r2SCAN meta-GGA run on interstitial O in amorphous In-Zn oxide (In:Zn = 2:1), charge 0, as a peroxide ion, with O bonded to In at 2.16 Å, In at 2.36 Å, In at 2.43 Å, In at 2.57 Å, and O bonded to In at 2.20 Å, In at 2.31 Å (remark: a learned potential made the glass) finished: length of the O-O bond = 1.521 Å, ω_max of the defect (harmonic, host fixed) = 823 cm-1, average net Bader charge on that O = -0.74 e
r2SCAN meta-GGA run on oxygen interstitial defect in a-Ga-Zn-O, Ga/Zn = 1/2, charge 0, as a peroxide ion, with O bonded to Zn at 1.96 Å, Ga at 1.98 Å, and O bonded to Ga at 1.89 Å, Zn at 2.08 Å (remark: a learned potential made the glass; the holes would rather be in the valence band) finished: length of the O-O bond = 1.470 Å, ω_max of the defect (harmonic, host fixed) = 928 cm-1, average net Bader charge on that O = -0.70 e